DFT (PBE) predicts that tetragonal Ag2Mg2Ba [I4/mmm, tetragonal] has a shear modulus of elasticity of 13 GPa and a Young's modulus of 35 GPa.
r2SCAN meta-GGA predicts that orthorhombic VMgLiO4 [Cmcm, orthorhombic] has a shear modulus of elasticity of 61 GPa and a Young's modulus of 152 GPa.
r2SCAN+rVV10 gives tetragonal MnBaSiTe4 [I-4, tetragonal] a shear modulus of elasticity of 13 GPa and a Young's modulus of 34 GPa.
When NaMgF3 (perovskite, Pnma) is measured, the shear modulus is 46.7 GPa (298 K, Voigt-Reuss-Hill average). r2SCAN meta-GGA predicts that CaIrO3-type sodium magnesium trifluoride has a shear modulus of elasticity of 38.6 GPa and a Young's modulus of 98 GPa.
r2SCAN+rVV10 predicts that monoclinic AlNi2LiO6 [C2/m, monoclinic] has a shear modulus of elasticity of 52 GPa and a Young's modulus of 131 GPa.
r2SCAN meta-GGA gives La2IrAu3Ga4 [P4mm] a shear modulus of elasticity of 27 GPa and a Young's modulus of 74 GPa.
r2SCAN meta-GGA predicts that orthorhombic FeMnB [Fmmm, orthorhombic] (spin-unpolarized) has a shear modulus of elasticity of 189 GPa and a Young's modulus of 478 GPa.
r2SCAN meta-GGA predicts that trigonal Au2GdSrGe2 [P-3m1, trigonal] has a shear modulus of elasticity of 34 GPa and a Young's modulus of 88 GPa.
r2SCAN+rVV10 gives cubic AuScSi [F-43m, cubic] a shear modulus of elasticity of 52.9 GPa and a Young's modulus of 138 GPa.
r2SCAN meta-GGA predicts that LuCdAl [P63mc] has a shear modulus of elasticity of 54.7 GPa and a Young's modulus of 132 GPa.
DFT (PBE) gives tetragonal AuLiS [P42/ncm, tetragonal] a shear modulus of elasticity of 12 GPa and a Young's modulus of 34 GPa.
r2SCAN meta-GGA gives RuIrP [F-43m] a shear modulus of elasticity of 83 GPa and a Young's modulus of 228 GPa.